First-principles data

Task: estimate the DFT (LDA) result for HfTi3Si4 (space group Pmc21) (remark: doubtful: it includes the strain energy of another functional's geometry).
Answer: energy relative to the P21/m order 3.516 meV/atom

Q: What does revPBE+D3(BJ) give for rhombohedral BiSbTe$_3$ (space group R3m) (R3m site ordering, fraction of unlike pairs = 33%) (remark: doubtful: it includes the strain energy of another functional's geometry)?
A: The energy relative to the P21/m order is 1.321 meV/atom.

Task: estimate the LAK result for orthorhombic Ta$_3$VC$_4$ (space group Cmmm) (remark: doubtful: it includes the strain energy of another functional's geometry).
Answer: energy relative to the P21/m order -2.543 meV/atom

Q: What does vdW-DF-cx give for monoclinic ordered PtS$_{0.5}$Se$_{1.5}$ (space group Pm)?
A: The energy relative to the P21/m order is 3.121 meV/atom.

Task: estimate the SevenNet-l3i5 (machine-learned potential) result for monoclinic ordered Zr$_{0.25}$Ti$_{0.75}$Si (space group Pm).
Answer: energy relative to the P21/m order -0.254 meV/atom

Task: estimate the PBE+D3(BJ) result for monoclinic ordered InSe$_{0.5}$S$_{0.5}$ (space group P2/m).
Answer: energy relative to the P21/m order -2.838 meV/atom